| Compound | Case | Theory | Remark | O K-edge XANES peak height (absolute cross section, peak 1 of 5) [Mb] | Peak absorption cross section at the oxygen K edge (2nd peak out of 5) [Mb] | O K-edge XAS peak height (absolute cross section, 3rd of 5 peaks) [Mb] | O K-edge XAS peak cross-section (peak 4 of 5) [Mb] | O K-edge XAS peak cross-section (peak 5 of 5) [Mb] |
|---|---|---|---|---|---|---|---|---|
| amorphous In-Ga-Zn oxide (In:Ga:Zn = 1:1:2) | O atom (neighbours Ga at 1.85 Å (which has 4 O), Zn at 1.96 Å (4 O), Zn at 2.06 Å (4 O), In at 2.27 Å (6 O); 2.86 Å from the defect) at an O vacancy (charge +2; the missing O was bonded to 1 In, 1 Ga and 2 Zn; nearest metals Zn at 2.4 Å, In at 2.4 Å, Zn at 2.6 Å, Ga at 2.8 Å and Ga at 3.6 Å), 1 eV broadening, energy scale calibrated to ZnO's measured peak | r2SCAN with half a core hole | not checked against measurements; a learned potential made the glass; includes a lasting rearrangement of the glass | 0.76 | 1.02 | 1.04 | 0.62 | 0.42 |